First-principles data

compound, symmetry, functional, maximum site-projected spin moment [Bohr magnetons]
tetragonal ErVS4, "I4_1/amd, No. 141", TASK, 2.822